Sn-site Hf in IrSn (space group P-3m1, No. 164) (1 in 18) was studied in GGA-PBEsol, where its density of states within about 0.4 eV of the Fermi energy equals 0.445 states/eV per atom.

Within PBEsol+D3(BJ), CaAg3Ga2 (space group P6/mmm, No. 191) is found to have a density of states within about 0.4 eV of the Fermi energy of 0.397 states/eV per atom.

Within HISS, V2ZnN (space group P63/mmc, No. 194) is found to have a density of states within about 0.4 eV of the Fermi energy of 0.453 states/eV per atom.

Within HSE, SrYAu2Al2 (space group Pmn21) is found to have a density of states within about 0.4 eV of the Fermi energy of 0.417 states/eV per atom.

Within r²SCAN, Cd3SnS2TeSe (space group Pmm2) is found to have a density of states within about 0.4 eV of the Fermi energy of 0.121 states/eV per atom and a Cd3SnS2Se2–Cd3SnS2Te2 mixing energy (Pmm2 endmembers as reference) of 8.787 meV atom⁻¹.

Within GGA-PBEsol, Co2Pd (space group P-62m, No. 189) is found to have a density of states within about 0.4 eV of the Fermi energy of 0.941 states/eV per atom, a near-EF spin polarization of -69.50 % and a largest atomic spin magnetic moment of 1.848 μB.

Sr-site Ca (12-fold site) in Sr9In3O2 (space group P-3m1, No. 164) (1 in 18) was studied in OFR2, where its density of states within about 0.4 eV of the Fermi energy equals 0.755 states/eV per atom.

Within r²SCAN+SOC, a neutral Ti-site vacancy (site 3 of 5) in WTi5C4Si2 (space group P3m1, No. 156) (48-atom cell) is found to have a density of states within about 0.4 eV of the Fermi energy of 0.282 states/eV per atom.